Computed values

AlB2-type TaB2 [P6/mmm, No. 191] by linear response in PBEsol => electron-phonon coupling λ 0.87
RbCu2PSe4 [P3121, No. 152] by r2SCAN => bulk modulus 42 GPa
MgAl2SiN4 [I-42m] by r2SCANh => net magnetic moment 0.00 μB/atom
orthorhombic MgGeN2 [Pna21] by r2SCAN, for one domain at 0 K => size of the longitudinal piezoelectric coefficient d along c 6.1 pC/N
P2S3 [P21, No. 4] by r2SCAN+rVV10 => volume 23.7 Å³/atom
IrZnGa2 [P42nm, No. 102] by r2SCAN => volume 17.7 Å³/atom
K5AlO4 [Pbca, No. 61] by HSE06 => computed band gap 3.89 eV
La3Au3Sb4 [I-43d, No. 220] by r2SCAN+rVV10 => formation energy -1.09 eV/atom